## iron-doped ZrO2 in the polar Pca2_1 phase, Fe on 12.5% of cation sites with compensating V_O on 3.12% of O sites, 0 GPa, one Zr28Fe4O62 quasirandom supercell, spatially uniform +P to −P switching, cross-plane oxygen motion through Pbcm
r2SCAN+rVV10 results
remark: includes an atom's hop to another site; an electronic state is unsure
mean anion travel with respect to the cation sublattice: 0.789 Å
path-averaged Z* per anion: -2.01 e

## non-crystalline InGaZnO4, O atom (bonded to 1 In and 2 Ga; 3.15 Å from the defect) at an O vacancy holding one H (charge +1; as H on metal; the missing O was bonded to 2 Ga and 1 Zn; nearest metals Ga at 1.8 Å, Zn at 1.8 Å, Ga at 2.9 Å, Zn at 3.8 Å and Ga at 3.9 Å)
r2SCAN results
remark: such values missed their lab check; a learned potential made the glass
¹⁷O QCC (C_Q): 5.77 MHz
quadrupole asymmetry parameter η: 0.45

## splitting of a free CF3I molecule into neutral CF2I and F fragments
CCSD(T)//ωB97X-D3(BJ) results
remark: not checked against measurements
bond dissociation energy (BDE) at 0 K: 5.12 eV

## N substituting for O, with F added, near the a-Al2O3/a-InGaZnO4 interface, depth in a-InGaZnO4 = 2.5 Å, relative to interface 1
r2SCAN results
remark: one site in one model; includes a wider rearrangement of the stack; its depth differs with its charge; not checked against measurements
binding energy of F relative to a free F atom (positive if bound), Fermi level at the VBM of amorphous InGaZnO4: 2.37 eV
energy required to remove the F atom to a free atom, with the Fermi level at midgap of amorphous InGaZnO4: 3.57 eV

## silicon-I, O–F complex (O_i–F_i), ground-state structure at each charge state q
DD-r2SCAN results
minimum eigenvalue of the elastic dipole tensor P(q = +1), electron chemical potential at the VBM (positive for a defect that expands the host): 6.2 eV
elastic dipole P_mid (intermediate eigenvalue, positive for outward expansion of the crystal), charge +1, EF = VBM: 13.4 eV
highest principal component of the elastic dipole tensor, P_max (charge state +1, Fermi level at the valence band maximum, positive for expansion of the host): 19.6 eV

## amorphous In-Zn oxide (In:Zn = 5:1), O atom (bonded to 3 In; 3.39 Å from the defect) at interstitial H (charge -1; as a hydroxyl; nearest metals Zn at 2.1 Å, In at 2.5 Å, In at 2.5 Å, In at 2.6 Å and In at 3.2 Å)
r2SCAN results
remark: not checked against measurements; a learned potential made the glass; it may ionize in a larger cell; metals trap two of the electrons, and in HSE06 such forms are almost never as stable as charge +1; without the cell's charged background, about 0.2 eV higher per unit of positive charge; with the core hole its sign may differ
O 1s XPS binding energy shift (initial-state approximation) referenced to the mean of all O sites in the defect-free film: 0.42 eV
initial-state oxygen 1s core-electron binding energy minus that of the same atom without the defect: 0.07 eV

## wurtzite gallium nitride (P63mc), substitutional Pt impurity at the Ga site, charge 0, spin 3/2, about C3v symmetry, nucleus: Ga with 4 N at 1.93 to 1.95 Å, 3.2 Å from the atom with the most spin, mean of 3 alike
r2SCAN on HSE06 geometries results
remark: the sign means little, as η is near 1
⁶⁹Ga nuclear quadrupole coupling eQV_zz/h: 4.83 MHz

## LaRe2Si2 (Imma), relaxed using the r2SCAN functional, a the shortest axis and c the longest
PBEsol + Boltzmann transport with a constant relaxation time results
remark: the same calculation in r2SCAN missed its lab check on Hall coefficients for a constant mean free path; a component's sign depends on the scattering that is assumed; so anisotropic that a polycrystal's value can lie far from the mean
ordinary low-field Hall coefficient RH for B ∥ a at 295 K (negative for electrons): -2.65 ×10⁻¹⁰ m³/C
ordinary RH at 295 K (H ∥ b, low-field limit, negative if electron-like): -4.60 ×10⁻¹⁰ m³/C
ordinary part of the weak-field Hall coefficient at 295 K for H//c (RH < 0 if electron-like): 1.91 ×10⁻¹⁰ m³/C
orientation-averaged normal Hall coefficient at 295 K (low field, negative for n-type conduction): -1.78 ×10⁻¹⁰ m³/C

## hydrolytic cleavage of the Si-C bond in aqueous Si(CH3)2(OH)-CH3 (a cluster representing a low-k OSG dielectric), +3 explicit H2O, pure H2O, direct, no adduct, not the lowest path found
PBE0-D3(BJ)/SMD//B3LYP-D4 results
remark: this method missed its lab check
activation free energy at 25 °C (largest rise from the reactants or any earlier minimum): 196.0 kJ/mol

## gaseous cyclopentadiene (CpH), C atom (bonded to 2 H and 2 C), isolated, in vacuum
HSE06 ΔSCF on r2SCAN+rVV10 geometries results
C 1s XPS binding energy on the vacuum scale with single-line experimental calibration: 290.97 eV
C 1s BE shift from C with 4 bonded H neighbors in CH4 vapor: 0.13 eV

## elementary step SiF2CH3* + * → SiFCH3* + F* on CoSi2(111) with Si termination
harmonic transition-state theory on r2SCAN+rVV10//rev-vdW-DF2 results
remark: the same calculation in rev-vdW-DF2 missed its lab check on barriers
log10 of the rate constant of the forward reaction in s⁻¹ at 200 °C: 7.4
log10 of the rate constant of the forward reaction in s⁻¹ at 300 °C: 8.3
log10 of the rate constant of the forward reaction in s⁻¹ at 400 °C: 8.9
log10 kb (s⁻¹ per site, unit coverages) at 300 °C: 10.4

## amorphous In-Ga-Zn oxide (In:Ga:Zn = 2:2:1), O atom (bonded to 3 In at 2.04 to 2.07 Å), defect-free, quenched sample 6
r2SCAN with semicore states results
remark: such values missed their lab check; a learned potential made the glass
¹⁷O QCC (C_Q): 4.51 MHz

## the gas-phase reaction [Sn(OMe)2]2 → 2 Sn(OMe)2
PBE0-D3(BJ) results
remark: not checked against measurements
ΔH_diss at 298 K: 159.5 kJ/mol
ΔrS(298 K, 1 bar): 191 J/(mol K)

## gas-phase ion-pair formation e⁻ + HfMe(NMe2) → HfMe⁺ + NMe2⁻ + e⁻
r2SCAN-D4//ωB97X-D3(BJ) results
remark: not checked against measurements; the spin-orbit correction may lower a closed shell slightly too much
thermochemical onset at 0 K: 9.80 eV

## vacant surface lattice site on (331)-oriented fcc Cu, larger 180-site slab cell, bulk-terminated surface
r2SCAN results
remark: this method missed its lab check on pure metals' adatoms
Em (∥ [-110]): 0.63 eV
diffusion barrier Em perpendicular to [-110]: 1.26 eV

## a-Ta2O5 with a surface OH coverage of 4.7 per nm², Mo(CO)6 adsorbed, 1.27 nm² supercell
transition-state theory on ωB97M-V//r2SCAN+rVV10 results
remark: not checked against measurements; one patch of a glass that a learned potential made; the slab has a lower form
Arrhenius parameter Ea of molecular desorption at 250 °C: 0.75 eV
log10 of the rate constant for non-dissociative desorption in s⁻¹ at 150 °C: 8.3
log10 of the rate constant for non-dissociative desorption in s⁻¹ at 250 °C: 10.1
log10 of the rate constant for non-dissociative desorption in s⁻¹ at 350 °C: 11.2
log10 of the rate constant for non-dissociative desorption in s⁻¹ at 450 °C: 12.0